Calculated properties

According to r2SCAN, Ge$_2$MoSi$_2$W in Amm2 has a volume of 14 Å³/atom. According to PBE, Al3GaP4 in P-43m (+0.8% biaxial strain in the (111) plane) has a volume of 21 Å³/atom. At the PET-OMat-S+D3(BJ) (machine-learned potential) level, ZrCl4 in P2/c (+0.75% biaxial strain in the (010) plane) shows an energy relative to the unstrained cell of 0.258 meV/atom and a mean in-plane stress, positive in tension of 0.190 GPa. According to r2SCAN, BeP$_2$Sc$_2$Se in P$\bar{6}$m2 has a volume of 22 Å³/atom.